Q: What does r2SCAN+rVV10 give for one Kr atom in amorphous SiO2 of ordinary density, built by bond switching (at one cell's lowest site, centred 3.2 Å from the nearest atom of the undisturbed glass, closest contact Kr to O 3.24 Å, at rest) (remark: the glass is a bond-switching model)?
A: The highest harmonic frequency of the guest (host atoms fixed) is 70 cm-1, the rigid-host harmonic frequency ω of guest mode 2 (in descending order of frequency) is 40 cm-1 and the 3rd highest harmonic frequency of the guest (host atoms fixed) is 20 cm-1.